First-principles data

Zn-doped polar orthorhombic ZrO2 (Pca2₁) with Zn on 3.12% of cation sites and charge-compensating vacancies on 1.56% of O sites, (001) film at +2% biaxial strain, one quasi-random Zr31ZnO63 cell, uniform polarization reversal through the tetragonal structure by r2SCAN (remark: not checked against measurements; the tetragonal structure is no minimum here, so the path may pass by others) -> energy of the reversed state relative to the start, with the dopants left in place 7.2 meV per formula unit, spontaneous polarization (half the charge switched along c) 38.2 μC/cm²
surface step MoI4* + Si* → MoI3* + SiI* on the Si-terminated tetragonal MoSi2(112) surface carrying 16.9 preadsorbed Si per nm², 1.24 nm² cell by RPBE//rev-vdW-DF2 (remark: the layer has a lower arrangement that the search missed; the barrier may be too high, as the path starts above the reactants' lowest state; the surface itself rearranges; the layer rearranges into a lower form than its reference; the clean surface's value is doubtful) -> energy of the transition state less that on the clean surface, both relative to the gas 0.56 eV
non-crystalline In–Ga–Zn oxide with [In]:[Ga]:[Zn] = 5:1:6, O atom (bonded to 4 In; 2.49 Å from the defect) at interstitial H (charge +1; as a hydroxyl; nearest metals In at 2.6 Å, In at 2.6 Å, Zn at 2.7 Å, Zn at 2.7 Å and In at 3.0 Å) by r2SCAN (remark: such values missed their lab check; a learned potential made the glass) -> quadrupole coupling C_Q of ¹⁷O -1.50 MHz, field-gradient asymmetry η 0.29
hydroxylated anatase TiO2 (001) facet with 4.7 singly coordinated OH groups per nm², surface Ti atom (bonded to 6 O; 1.5 Å below the adsorbate-free surface's top heavy atom) beside intact adsorbed trisilylamine, coverage 0.78 per nm² by r2SCAN ΔSCF on r2SCAN+rVV10 geometries (remark: its lab check passed, but had no case like this; the real surface's full reconstruction is left out; less sure, as electrons probably drifted into a level that the hole pulls down; less sure for a transition metal in a compound) -> core-level Ti 2p3/2 binding-energy shift (relative to the substrate's own line) -0.19 eV, final-state (screening) part of the Ti 2p3/2 shift (relative to the substrate's own line) 0.14 eV
CH3C(CH2)NH2 adsorbed on Al-terminated NiAl(100) by detailed balance with unit sticking on RPBE//rev-vdW-DF2 (remark: the same calculation in rev-vdW-DF2 missed its lab check on binding energies) -> log10 of the desorption rate constant in s⁻¹ (200 °C) 2.4, log10 of the desorption rate constant in s⁻¹ (300 °C) 5.2, log10 of the desorption rate constant in s⁻¹ (400 °C) 7.2
cubic Mo [Im-3m, cubic], self-supporting film (orientation (110), thickness 4.91 nm), 22 atomic layers, 300 K, current along [1-1-1], by projection on atomic spheres by r2SCAN -> share of the ballistic conductance (layer 7 from the top) 4.3 %, share of the ballistic conductance (layer 8 from the top) 4.4 %, share of the ballistic conductance (layer 9 from the top) 4.4 %, share of the ballistic conductance (layer 10 from the top) 4.4 %, share of the ballistic conductance (layer 11 from the top) 4.4 %, share of the ballistic conductance (layer 12 from the top) 4.4 %
reaction SiHCl3* → SiHCl2* + Cl* on Si-terminated IrSi(011) (axes b < a < c) precovered with 7.6 Cl per nm², 1.57 nm² cell by rev-vdW-DF2 (remark: the layer rearranges into a higher form than its reference, and a lower one may exist) -> Si-Cl distance in the transition state (breaking bond) 2.30 Å, magnitude of the transition state's imaginary frequency (rigid slab) 148 cm-1, net Bader charge on the adsorbate in the transition state -0.15 e, zero-point correction to the forward barrier -0.08 eV
gas-phase reaction between WOF4 and HF yielding the addition product W(OH)F5 by r2SCAN-D4//ωB97X-D3(BJ) (remark: not checked against measurements) -> reaction enthalpy at 298 K -58.0 kJ/mol
cubic Al3InP4 [P-43m, cubic], Na dopant on an In site, an ordered alloy by r2SCAN (remark: the spin is unsure) -> unpaired electrons (charge +1) 3, unpaired electrons (charge 0) 2, unpaired electrons (charge -1) 1, unpaired electrons (charge -2) 0.0, local moment on the Na atom (charge +1, in its PAW sphere) 0.02 μB, local moment on the Na atom (charge 0, in its PAW sphere) 0.02 μB
sublimation 1/2 Ti2(iPr-amd)2Cl6(s) → TiC8Cl3H17N2(g), molecular crystal, space group P21/c, 2 formula units per primitive cell by rev-vdW-DF2 (remark: this method missed its lab check on differences between like compounds) -> change in zero-point energy on sublimation -3.2 kJ/mol
bare Al(111) surface, surface Al atom (bonded to 7 Al, and to Cl and Ta of the adsorbate; 0.3 Å above the adsorbate-free surface's top heavy atom) beside intact adsorbed TaCl5, coverage 0.91 per nm² by RPBE ΔSCF on r2SCAN+rVV10 geometries (remark: its lab check passed, but had no case like this) -> core-level Al 2p3/2 binding energy (from the Fermi level, calibrated to one measured line) 73.14 eV, core-level Al 2p3/2 binding-energy shift (relative to the substrate's own line) 0.50 eV
Ni [Fm-3m], (223) surface, unreconstructed, vicinal to (111) by RPBE on rescaled PBEsol geometries (remark: not checked against measurements) -> work function 4.7 eV [lab value: Ni (fcc, Fm-3m): work function 5.15 eV]
α-cristobalite SiO2(101) with 4.9 single silanols per nm², reaction O-WF5* + N2H4 → O-WF4(NHNH2)* + HF (co-reactant's ligand exchange; following O-H* + WF6 → O-WF5* + HF; the grafted W is bonded to one O of the surface), 1.63 nm² cell by r2SCAN+rVV10 (remark: not checked against measurements) -> adsorption energy before reaction (negative if bound) -1.12 eV, reaction energy (from the separated reactants to the separated products) 0.33 eV, reaction energy (from the separated reactants to the separated products, at the best site found) -0.28 eV, reaction energy (from the separated reactants to the adsorbed products, before desorption) -0.16 eV, desorption energy of the gaseous product 0.48 eV
c-Si (Fd-3m) containing 1.5×10²¹ Se atoms per cm³ on lattice sites (3.12 at.%), periodic array of neutral dopants, at the undoped r2SCAN lattice, no spin-orbit coupling by HSE06 on r2SCAN geometries (remark: not checked against measurements; its carriers are neither clearly free nor bound) -> calculated mean energy of the impurity band in the gap (above the valence band edge) 1.02 eV, calculated bottom of the impurity band in the gap (above the valence band edge) 0.54 eV, calculated top of the impurity band in the gap (above the valence band edge) 1.42 eV, filling of the impurity band in the gap 100 %, share on Se of the impurity band in the gap 12 %, share on Se's neighbors of the impurity band in the gap 32 %
otherwise clean GaN(10-10), reaction Al(CH3)2* + H* → AlCH3* + CH4(g) (elimination from an adsorbed fragment; the group's CH3 leaves with the other site's H) at two bonded surface atoms (Ga-H and N-Al(CH3)2), 1.32 nm² cell by r2SCAN+rVV10 (remark: the surface rearranged as it relaxed) -> Bader charge of the reacting Ga atom at the transition state 0.83 e, Bader charge of the reacting H atom at the transition state 0.05 e, Bader charge of the reacting Al atom at the transition state 2.45 e, Bader charge of the reacting C atom at the transition state -0.51 e
C vacancy near the SiO2 interface on both polar faces of 4H-SiC (model 3), 5.8 Å into the 4H-SiC from interface 2, the C face, (000-1), of 4H-SiC against SiO2, at a site bonded to 4 Si by HSE06 (remark: one site in one model; a metastable level; this method missed its lab check) -> transition level above valence band of amorphous SiO2 (-1/-2) 5.47 eV, transition level below conduction band of amorphous SiO2 (-1/-2) 2.00 eV